ωB97M-V/SMD//B3LYP-D4 run on Hf-O bond-breaking step in wet etching of HfO2 (modeled by the Hf(OH)3-OHf(OH)3 cluster) by liquid water, hydrolyzed in pure water, 2 more waters included explicitly (remark: this method missed its lab check; the change with temperature is unreliable; the metal has fewer neighbors than in many solids, so may react far more easily than its film; the metal may hold too few waters; ωB97M-V's barriers on metals are below measured ones; forms with a further bridge, which can be much lower, were left out) finished: Gibbs free energy barrier at 80 °C (largest rise from the reactants or any preceding minimum) = 53.8 kJ mol⁻¹, common logarithm of the transition-state theory (TST) rate per bond per second in pure water at 80 °C = 4.9, Gibbs free energy barrier at 160 °C (largest rise from the reactants or any preceding minimum) = 54.8 kJ mol⁻¹, common logarithm of the transition-state theory (TST) rate per bond per second in pure water at 160 °C = 6.3
ωB97M-V/SMD//B3LYP-D4 run on H3PO4-aided aqueous reaction of water with the SiGe model cluster Ge(OH)3-SiH3 that breaks the Ge–Si bond, with 3 extra water molecules treated explicitly, 1 mol L⁻¹ etchant, direct pathway involving no adduct (remark: this method missed its lab check; the change with temperature is unreliable; ωB97M-V's barriers for Ge and SiGe are far above those from measured etch rates) finished: Gibbs free energy barrier at 80 °C (largest rise from the reactants or any preceding minimum) = 193.0 kJ mol⁻¹, log10 of the reaction rate per bond in 1/s from the Eyring equation at 80 °C with 1 M etchant = -15.7, Gibbs free energy barrier at 160 °C (largest rise from the reactants or any preceding minimum) = 209.2 kJ mol⁻¹, log10 of the reaction rate per bond in 1/s from the Eyring equation at 160 °C with 1 M etchant = -12.3
ωB97M-V/SMD//B3LYP-D4 run on Si(OH)3-GeH3 + NH4⁺/F⁻ (aqueous Si–Ge cleavage, SiGe cluster model), 1 M pre-complexed etchant, +3 explicit H2O, associative route (remark: this method missed its lab check; the change with temperature is unreliable; ωB97M-V's barriers for Ge and SiGe are far above those from measured etch rates) finished: Gibbs free energy barrier at 80 °C (largest rise from the reactants or any preceding minimum) = 43.0 kJ mol⁻¹, log₁₀(k_TST/s⁻¹) per bond (80 °C, [preassociated etchant] = 1 M) = 6.5
ωB97M-V/SMD//B3LYP-D4 run on the aqueous cleavage of the Si-Si bond of Si(SiH3)2(OH)-SiH3 (a cluster model of silicon) by water (helped by NH3), 3 further explicit waters, etchant at 1 mol/L, direct path with no adduct (remark: this method missed its lab check; the change with temperature is unreliable) finished: Gibbs free energy barrier at 80 °C (largest rise from the reactants or any preceding minimum) = 77.0 kJ mol⁻¹, log10 of the reaction rate per bond in 1/s from the Eyring equation at 80 °C with 1 M etchant = 1.5
ωB97M-V/SMD//B3LYP-D4 run on the aqueous cleavage of the In-O bond of InF2(H2O)-OIn(OH)2(H2O) (a cluster model of In2O3) by HCl, 3 further explicit waters, etchant at 1 mol/L, its parts already together, a path on which the metal first binds the new group (remark: this method missed its lab check; the change with temperature is unreliable; the metal has fewer neighbors than in many solids, so may react far more easily than its film; the metal may hold too few waters; ωB97M-V's barriers on metals are below measured ones; forms with a further bridge, which can be much lower, were left out) finished: Gibbs free energy barrier at 80 °C (largest rise from the reactants or any preceding minimum) = 40.1 kJ mol⁻¹, log₁₀(k_TST/s⁻¹) per bond (80 °C, [preassociated etchant] = 1 M) = 6.9
ωB97M-V/SMD//B3LYP-D4 run on aqueous cleavage of the Si-O bond of Si(CH3)(OH)2-OSiH3 (a cluster model of a low-k organosilicate) by water (helped by F⁻), with 3 extra explicit water molecules and 1 M etchant, via an associative route (remark: this method missed its lab check; the change with temperature is unreliable) finished: Gibbs free energy barrier at 80 °C (largest rise from the reactants or any preceding minimum) = 98.1 kJ mol⁻¹, log10 of the reaction rate per bond in 1/s from the Eyring equation at 80 °C with 1 M etchant = -1.6
ωB97M-V/SMD//B3LYP-D4 run on the aqueous cleavage of the Si-N bond of SiF3-NHSiH3 (a cluster model of silicon nitride) by HF2⁻, 1 further explicit water, etchant at 1 mol/L, associative path (remark: this method missed its lab check; the change with temperature is unreliable; with so few waters the barrier may be far off; ωB97M-V's Si-N barriers are far below those from measured etch rates) finished: Gibbs free energy barrier at 80 °C (largest rise from the reactants or any preceding minimum) = 35.5 kJ mol⁻¹, log10 of the reaction rate per bond in 1/s from the Eyring equation at 80 °C with 1 M etchant = 7.6
ωB97M-V/SMD//B3LYP-D4 run on the aqueous cleavage of the Ge-Ge bond of GeH2-Ge on an edge of a ten-atom cage cut from germanium and capped with H, as on a (100) face (a cluster model of germanium) by F⁻, 3 further explicit waters, etchant at 1 mol/L, direct path with no adduct (remark: this method missed its lab check; the change with temperature is unreliable; ωB97M-V's barriers for Ge and SiGe are far above those from measured etch rates) finished: Gibbs free energy barrier at 80 °C (largest rise from the reactants or any preceding minimum) = 166.2 kJ mol⁻¹, log10 of the reaction rate per bond in 1/s from the Eyring equation at 80 °C with 1 M etchant = -11.7
ωB97M-V/SMD//B3LYP-D4 run on aqueous cleavage of the Ge-H bond of GeH2(GeH3)-H (a cluster model of germanium) by F⁻ with NH4⁺, 3 additional explicit water molecules, 1 M preassociated etchant, direct pathway without adduct formation (remark: this method missed its lab check; the change with temperature is unreliable; ωB97M-V's barriers for Ge and SiGe are far above those from measured etch rates) finished: Gibbs free energy barrier at 80 °C (largest rise from the reactants or any preceding minimum) = 155.1 kJ mol⁻¹, log₁₀(k_TST/s⁻¹) per bond (80 °C, [preassociated etchant] = 1 M) = -10.1
ωB97M-V/SMD//B3LYP-D4 run on SiH3-GeH3 + NH4⁺/F⁻ (aqueous Si–Ge cleavage, SiGe cluster model), 1 M pre-complexed etchant, +3 explicit H2O, associative route (remark: this method missed its lab check; the change with temperature is unreliable; ωB97M-V's barriers for Ge and SiGe are far above those from measured etch rates) finished: Gibbs free energy barrier at 80 °C (largest rise from the reactants or any preceding minimum) = 82.7 kJ mol⁻¹, log₁₀(k_TST/s⁻¹) per bond (80 °C, [preassociated etchant] = 1 M) = 0.6
ωB97M-V/SMD//B3LYP-D4 run on Ga-O bond breaking by HF2⁻(aq) in Ga2O3 modeled as a GaCl2(H2O)-OGa(OH)2(H2O) cluster, 3 additional explicit H₂O, etchant at 1 mol L⁻¹, path starting with binding of the new group at the metal center (remark: this method missed its lab check; the change with temperature is unreliable; another path, with a much lower barrier, may be taken instead; the metal has fewer neighbors than in many solids, so may react far more easily than its film; the metal may hold too few waters; ωB97M-V's barriers on metals are below measured ones; forms with a further bridge, which can be much lower, were left out) finished: Gibbs free energy barrier at 80 °C (largest rise from the reactants or any preceding minimum) = 30.7 kJ mol⁻¹, log10 of the reaction rate per bond in 1/s from the Eyring equation at 80 °C with 1 M etchant = 8.3
ωB97M-V/SMD//B3LYP-D4 run on the aqueous cleavage of the Si-H bond of Si(SiH3)3-H (a cluster model of silicon) by HF, 2 further explicit waters, etchant at 1 mol/L, associative path (remark: this method missed its lab check; the change with temperature is unreliable) finished: Gibbs free energy barrier at 80 °C (largest rise from the reactants or any preceding minimum) = 143.1 kJ mol⁻¹, log10 of the reaction rate per bond in 1/s from the Eyring equation at 80 °C with 1 M etchant = -8.3
ωB97M-V/SMD//B3LYP-D4 run on F⁻ attack on a Ti(OH)3-OTi(OH)3 cluster representing TiO2 with Ti–O bond rupture in aqueous medium, no further explicit waters, etchant at 1 mol/L, a path on which the metal first binds the new group (remark: this method missed its lab check; the change with temperature is unreliable; the metal has fewer neighbors than in many solids, so may react far more easily than its film; the metal may hold too few waters; with so few waters the barrier may be far off; ωB97M-V's barriers on metals are below measured ones; forms with a further bridge, which can be much lower, were left out) finished: Gibbs free energy barrier at 80 °C (largest rise from the reactants or any preceding minimum) = 46.7 kJ mol⁻¹, log10 of the reaction rate per bond in 1/s from the Eyring equation at 80 °C with 1 M etchant = 6.0
ωB97M-V/SMD//B3LYP-D4 run on Si–Ge bond oxidation reaction between Si(GeH3)3-GeH3 (cluster representation of SiGe) and the aqueous H2O2/HCl system, one-step oxidation mechanism, with 3 additional explicit waters, etchant as a preformed complex at 1 M (remark: this method missed its lab check; the change with temperature is unreliable; probably too high, as this functional overestimates saddles with a long O-O bond; ωB97M-V's barriers for Ge and SiGe are far above those from measured etch rates) finished: Gibbs free energy barrier at 80 °C (largest rise from the reactants or any preceding minimum) = 161.3 kJ mol⁻¹, log₁₀(k_TST/s⁻¹) per bond (80 °C, [preassociated etchant] = 1 M) = -11.0
ωB97M-V/SMD//B3LYP-D4 run on Ti-O bond breaking by HF2⁻(aq) in TiO2 modeled as a Ti(OH)3-OTi(OH)3 cluster, with 1 additional explicit H₂O, etchant 1 mol/L, path beginning with the incoming ligand binding to the metal (remark: this method missed its lab check; the change with temperature is unreliable; the metal has fewer neighbors than in many solids, so may react far more easily than its film; the metal may hold too few waters; with so few waters the barrier may be far off; ωB97M-V's barriers on metals are below measured ones; forms with a further bridge, which can be much lower, were left out) finished: Gibbs free energy barrier at 80 °C (largest rise from the reactants or any preceding minimum) = 45.8 kJ mol⁻¹, log10 of the reaction rate per bond in 1/s from the Eyring equation at 80 °C with 1 M etchant = 6.1
ωB97M-V/SMD//B3LYP-D4 run on aqueous-phase rupture of the Si–O linkage by H2O in zirconium silicate modeled as the cluster SiF3-OZr(OH)3, 3 additional explicit water molecules, pure water, associative mechanism (remark: this method missed its lab check; the change with temperature is unreliable; the metal has fewer neighbors than in many solids, so may react far more easily than its film; the metal may hold too few waters; forms with a further bridge, which can be much lower, were left out) finished: Gibbs free energy barrier at 80 °C (largest rise from the reactants or any preceding minimum) = 50.6 kJ mol⁻¹, common logarithm of the transition-state theory (TST) rate per bond per second in pure water at 80 °C = 5.4, Gibbs free energy barrier at 160 °C (largest rise from the reactants or any preceding minimum) = 53.5 kJ mol⁻¹, common logarithm of the transition-state theory (TST) rate per bond per second in pure water at 160 °C = 6.5